First-principles data

When NaNbS2 (P-6m2) (-3% biaxial strain in the (0001) plane) is calculated with r2SCAN+D3(BJ), the total energy per atom referenced to zero strain is 22.74 meV/atom and the mean in-plane stress (negative in compression) is -7.195 GPa.

We ran vdW-DF2 on PbPd6Bi (Amm2) (remark: doubtful: it includes the strain energy of another functional's geometry) and found that its E_form is -0.05 eV per atom.

We ran r²SCAN on Gd2Si2O7 (C2/m, monoclinic) and found that its total magnetic moment per atom is 1.27 μB/atom.

We ran SCAN on MoB4 (Immm, orthorhombic) (remark: doubtful: it includes the strain energy of another functional's geometry) and found that its E_form is -0.14 eV per atom.